DFT results

Calculations on monoclinic NaTmS2O8 (No. 11) with DFT (r2SCAN) yield a mean on site force constant (Na) of 46 N/m, a mean on site force constant (Tm) of 240 N/m, a mean on site force constant (S) of 1269 N/m and a mean on site force constant (O) of 375 N/m.
With r2SCAN+U+rVV10, we obtain for trigonal PdMn2O6 (No. 162) a mean on site force constant (Mn) of 430 N/m, a mean on site force constant (Pd) of 627 N/m and a mean on site force constant (O) of 247 N/m.
With DFT (r2SCAN), we obtain for α-ZrBa2F8 a mean on site force constant (Ba) of 97 N/m, a mean on site force constant (Zr) of 463 N/m and a mean on site force constant (F) of 105 N/m.
With DFT (r2SCAN), we obtain for BaAl4O7 (Pnma) a mean on site force constant (Ba) of 50 N/m, a mean on site force constant (Al) of 478 N/m and a mean on site force constant (O) of 295 N/m.
With r2SCAN+rVV10, we obtain for monoclinic Pr2BC (No. 12) a mean on site force constant (Pr) of 124 N/m, a mean on site force constant (B) of 262 N/m and a mean on site force constant (C) of 227 N/m.
Calculations on triclinic C16H12N2O2 (No. 2) with r2SCAN+rVV10 yield a mean on site force constant (C) of 800 N/m, a mean on site force constant (H) of 229 N/m, a mean on site force constant (O) of 428 N/m and a mean on site force constant (N) of 711 N/m.
Calculations on orthorhombic TaCu3Te2Se2 (No. 35) with r2SCAN+rVV10 yield a mean on site force constant (Cu) of 80 N/m, a mean on site force constant (Ta) of 325 N/m, a mean on site force constant (Te) of 146 N/m and a mean on site force constant (Se) of 150 N/m.
With r2SCAN+rVV10, we obtain for tetragonal Ag2N4H12SO4 (No. 114) a mean on site force constant (Ag) of 141 N/m, a mean on site force constant (O) of 341 N/m, a mean on site force constant (N) of 815 N/m, a mean on site force constant (H) of 263 N/m and a mean on site force constant (S) of 1201 N/m.
With DFT (r2SCAN), we obtain for tetragonal GaOF (No. 92) a mean on site force constant (Ga) of 341 N/m, a mean on site force constant (O) of 302 N/m and a mean on site force constant (F) of 125 N/m.
Calculations on caesium nitrate-II with DFT (r2SCAN) yield a mean on site force constant (Cs) of 31 N/m, a mean on site force constant (N) of 930 N/m and a mean on site force constant (O) of 365 N/m.
With DFT (r2SCAN), we obtain for MgAs2O4 (P42/mbc) a mean on site force constant (Mg) of 200 N/m, a mean on site force constant (As) of 369 N/m and a mean on site force constant (O) of 225 N/m.
With DFT (r2SCAN), we obtain for LaGeS3 (P21/c) a mean on site force constant (La) of 90 N/m, a mean on site force constant (Ge) of 278 N/m and a mean on site force constant (S) of 117 N/m.
Calculations on monoclinic Sc2CuB4O10 (No. 14) with DFT (r2SCAN) yield a mean on site force constant (Cu) of 241 N/m, a mean on site force constant (Sc) of 228 N/m, a mean on site force constant (B) of 490 N/m and a mean on site force constant (O) of 359 N/m.
With DFT (r2SCAN), we obtain for ZnRhF6 (R-3) a mean on site force constant (Zn) of 150 N/m, a mean on site force constant (Rh) of 730 N/m and a mean on site force constant (F) of 131 N/m.
Calculations on rhombohedral CaSrSe2 (No. 166) with r2SCAN+rVV10 yield a mean on site force constant (Sr) of 84 N/m, a mean on site force constant (Ca) of 73 N/m and a mean on site force constant (Se) of 81 N/m.
With r2SCAN+rVV10, we obtain for rhombohedral InGeSe (No. 166) a mean on site force constant (In) of 133 N/m, a mean on site force constant (Ge) of 174 N/m and a mean on site force constant (Se) of 114 N/m.
Calculations on trigonal Mo2SeS3 (No. 156) with r2SCAN+rVV10 yield a mean on site force constant (Mo) of 401 N/m, a mean on site force constant (Se) of 202 N/m and a mean on site force constant (S) of 204 N/m.
With DFT (r2SCAN), we obtain for orthorhombic HfLa2O5 (No. 62) a mean on site force constant (La) of 188 N/m, a mean on site force constant (Hf) of 497 N/m and a mean on site force constant (O) of 168 N/m.
Calculations on cubic InRhLi2 (No. 216) with DFT (r2SCAN) yield a mean on site force constant (Li) of 46 N/m, a mean on site force constant (Rh) of 103 N/m and a mean on site force constant (In) of 120 N/m.
With r2SCAN+U, we obtain for LaNiF5 (C2/c) a mean on site force constant (La) of 234 N/m, a mean on site force constant (Ni) of 231 N/m and a mean on site force constant (F) of 97 N/m.
With DFT (r2SCAN), we obtain for monoclinic Al2Mg3N4 (No. 15) a mean on site force constant (Mg) of 157 N/m, a mean on site force constant (Al) of 375 N/m and a mean on site force constant (N) of 257 N/m.
Calculations on triclinic TiAuF6 (No. 2) with r2SCAN+U+rVV10 yield a mean on site force constant (Au) of 228 N/m, a mean on site force constant (Ti) of 456 N/m and a mean on site force constant (F) of 129 N/m.
Calculations on hexagonal SnCuLa3Se7 (No. 173) with r2SCAN+rVV10 yield a mean on site force constant (La) of 101 N/m, a mean on site force constant (Cu) of 85 N/m, a mean on site force constant (Sn) of 206 N/m and a mean on site force constant (Se) of 104 N/m.
Calculations on CaSiF6 (R-3) with DFT (r2SCAN) yield a mean on site force constant (Ca) of 151 N/m, a mean on site force constant (Si) of 637 N/m and a mean on site force constant (F) of 183 N/m.
Calculations on SrMg5Sb4 (P-3m1) with r2SCAN+rVV10 yield a mean on site force constant (Sr) of 61 N/m, a mean on site force constant (Mg) of 62 N/m and a mean on site force constant (Sb) of 96 N/m.
With r2SCAN+U, we obtain for monoclinic BaVP2O8 (No. 12) a mean on site force constant (Ba) of 81 N/m, a mean on site force constant (V) of 427 N/m, a mean on site force constant (P) of 970 N/m and a mean on site force constant (O) of 340 N/m.
Calculations on rhombohedral gold(III) oxide chloride (No. 148) with DFT (r2SCAN) yield a mean on site force constant (Au) of 405 N/m, a mean on site force constant (O) of 253 N/m and a mean on site force constant (Cl) of 102 N/m.
With DFT (r2SCAN), we obtain for tetragonal Al8Fe4Zr (No. 139) a mean on site force constant (Zr) of 128 N/m, a mean on site force constant (Fe) of 187 N/m and a mean on site force constant (Al) of 142 N/m.
Calculations on triclinic CuHo2Ge4O12 (No. 2) with DFT (r2SCAN) yield a mean on site force constant (Ho) of 251 N/m, a mean on site force constant (Cu) of 207 N/m, a mean on site force constant (Ge) of 582 N/m and a mean on site force constant (O) of 271 N/m.
With DFT (r2SCAN), we obtain for Be2GeSiP4 (I-4) a mean on site force constant (Be) of 148 N/m, a mean on site force constant (Ge) of 237 N/m, a mean on site force constant (Si) of 259 N/m and a mean on site force constant (P) of 220 N/m.
With DFT (r2SCAN), we obtain for Nb5Ge3 (I4/mcm) a mean on site force constant (Nb) of 198 N/m and a mean on site force constant (Ge) of 211 N/m.
Calculations on rhombohedral Bi2TeSe2 (No. 160) with r2SCAN+rVV10 yield a mean on site force constant (Bi) of 82 N/m, a mean on site force constant (Te) of 83 N/m and a mean on site force constant (Se) of 65 N/m.